Simulation summary

the aqueous cleavage of the Ge-Si bond of GeH2(SiH3)-SiH3 (a cluster model of SiGe) by HO2⁻ (keeping its O-O bond), 3 further explicit waters, etchant at 1 mol/L, direct path with no adduct by PBE0-D3(BJ)/SMD//B3LYP-D4 (remark: this method missed its lab check) -> G(reactant complex) − G(separated reactants) at 25 °C 19.9 kJ/mol, Gibbs free energy of the intermediate (bond cleaved, new group on the central atom) relative to the separated reactants at 25 °C 116.3 kJ/mol, Gibbs free energy of the second transition state (H transfer) relative to the separated reactants at 25 °C 116.1 kJ/mol, ΔG of the product complex vs. separated reactants (25 °C) 41.0 kJ/mol
aqueous cleavage of the Si-B bond of Si(OH)3-BH3⁻ (a cluster model of boron-doped silicon) by HF, 3 further explicit waters, etchant at 1 mol/L, direct path with no adduct by r2SCAN-D4/SMD//B3LYP-D4 (remark: this method missed its lab check) -> G(reactant complex) − G(separated reactants) at 25 °C 6.4 kJ/mol, Gibbs energy at 25 °C of the hydrogen-transfer transition state TS1 with respect to the infinitely separated reactants 58.5 kJ/mol, ΔG(INT) vs. separated reactants (bond intact, 25 °C) -1.5 kJ/mol, Gibbs energy of the second transition state relative to the separated reactants (Si-F forms and Si-B breaks, 25 °C) 27.5 kJ/mol, ΔG of the product complex vs. separated reactants (25 °C) -113.2 kJ/mol
aqueous oxidation of the Si-Si bond of SiH2-SiH2 in the ring SiH2(SiH2)5 (a cluster model of amorphous silicon) by HO2⁻, 3 further explicit waters, etchant at 1 mol/L, multistep oxidation by ωB97M-V/C-PCM//B3LYP-D4 (remark: this method missed its lab check) -> G(reactant complex) − G(separated reactants) at 25 °C 24.5 kJ/mol, G_rel of the 1st TS (forming Si–O bond, 25 °C, zero at separated reactants) 29.9 kJ/mol, ΔG(INT) vs. separated reactants (adduct, 25 °C) 8.8 kJ/mol, G_rel of TS2 (Si–O formation + Si–Si scission + O–O scission + H transfer, 25 °C, zero at isolated reactants) 42.4 kJ/mol, ΔG of the product complex vs. separated reactants (25 °C) -485.8 kJ/mol
aqueous cleavage of the Si-O bond of Si(OSiH3)2(SiH3)-OSiH3 (a cluster model of silicon's native oxide) by OH⁻, 3 further explicit waters, etchant at 1 mol/L, associative path by PBE0-D3(BJ)/SMD//B3LYP-D4 (remark: this method missed its lab check) -> G(reactant complex) − G(separated reactants) at 25 °C 41.4 kJ/mol, G_rel of the 1st TS (forming Si–O bond, 25 °C, zero at separated reactants) 49.9 kJ/mol, ΔG(INT) vs. separated reactants (adduct, 25 °C) 9.6 kJ/mol, G_rel(TS2) at 25 °C (Si–O bond rupture, isolated reactants = 0) 31.6 kJ/mol, ΔG of the product complex vs. separated reactants (25 °C) -11.5 kJ/mol
the aqueous cleavage of the W-O bond of WO2(OH)-OWO2OH (a cluster model of WO3) by two HF, 3 further explicit waters, etchant at 1 mol/L, its parts already together, a path on which the metal first binds the new group by r2SCAN-D4/SMD//B3LYP-D4 (remark: this method missed its lab check; includes the metal's uptake of water; the metal may hold too few waters; forms with a further bridge, which can be much lower, were left out) -> G(reactant complex) − G(separated reactants) at 25 °C -3.2 kJ/mol, ΔG(INT1) at 25 °C relative to separated reactants (scissile bond intact, incoming non-water ligand coordinated to the metal) -50.7 kJ/mol, Gibbs free energy change from the isolated reactants to the second transition state (involving 3 H transfers) at 25 °C -8.1 kJ/mol, relative Gibbs energy ΔG of INT2 (bond uncleaved, incoming non-water group bound to the metal, 25 °C, separated reactants as zero) -18.7 kJ/mol, ΔG of the product complex vs. separated reactants (25 °C) -13.9 kJ/mol
attack by the O atom of aqueous NH2OH on SiO2 (modeled by the Si(OH)F2-OSiH3 cluster) with rupture of the Si–O bond, 3 further explicit waters, etchant at 1 mol/L, associative path by ωB97M-V/C-PCM//B3LYP-D4 (remark: this method missed its lab check) -> G(reactant complex) − G(separated reactants) at 25 °C 13.6 kJ/mol, G_rel of the 1st TS (forming Si–O bond, 25 °C, zero at separated reactants) 36.2 kJ/mol, free energy of intermediate 1 (adduct) at 25 °C with respect to the separated reactants 3.9 kJ/mol, ΔG(separated reactants → transition state 2) for forming the Si–O bond at 25 °C 41.0 kJ/mol, Gibbs energy ΔG of the 2nd intermediate (addition complex) relative to the infinitely separated reactants at 25 °C 34.3 kJ/mol, Gibbs free energy of TS3 (3 H transfers) relative to the separated reactants at 25 °C 70.1 kJ/mol
the aqueous cleavage of the Si-O bond of Si((CH2)3NH2)(OH)2-OSiH3 (a cluster model of a low-k film or a silane's monolayer) by HF with H3O⁺, 3 further explicit waters, etchant at 1 mol/L, its parts already together, associative path by ωB97M-V/C-PCM//B3LYP-D4 (remark: this method missed its lab check) -> G(reactant complex) − G(separated reactants) at 25 °C -47.3 kJ/mol, G_rel of the 1st TS (forming Si–F bond, 25 °C, zero at separated reactants) -8.3 kJ/mol, free energy of intermediate 1 (adduct) at 25 °C with respect to the separated reactants -15.9 kJ/mol, Gibbs energy ΔG of the 2nd intermediate (addition complex) relative to the infinitely separated reactants at 25 °C -40.3 kJ/mol, free energy of the third transition state (Si-O bond breaking) with respect to the isolated reactants at 25 °C -37.5 kJ/mol, ΔG of the product complex vs. separated reactants (25 °C) -62.7 kJ/mol
the aqueous cleavage of the Si-N bond of Si(NHSiH3)2F-NHSiH3 (a cluster model of silicon nitride) by HF2⁻, 3 further explicit waters, etchant at 1 mol/L, associative path by PBE0-D3(BJ)/SMD//B3LYP-D4 (remark: this method missed its lab check) -> G(reactant complex) − G(separated reactants) at 25 °C 21.5 kJ/mol, G_rel of the 1st TS (forming Si–F bond, 25 °C, zero at separated reactants) 45.7 kJ/mol, free energy of intermediate 1 (adduct) at 25 °C with respect to the separated reactants 20.4 kJ/mol, Gibbs free energy change from the isolated reactants to the second transition state (involving 2 H transfers) at 25 °C 33.4 kJ/mol, Gibbs energy ΔG of the 2nd intermediate (addition complex) relative to the infinitely separated reactants at 25 °C 7.3 kJ/mol, free energy of the third transition state (Si-N bond breaking) with respect to the isolated reactants at 25 °C 22.7 kJ/mol